{"compound": "TaWC2", "space_group": "P-6m2", "system": "partner: Ni(001)", "method": "r2SCAN", "adhesion work on the Ni(001) surface (r2SCAN meta-GGA) [J/m²]": 4.08, "wetting ratio with the nickel (001) surface calculated using the r²SCAN meta-GGA": 0.80, "specific interfacial energy in contact with nickel (001) using the r2SCAN functional [J/m²]": 1.68}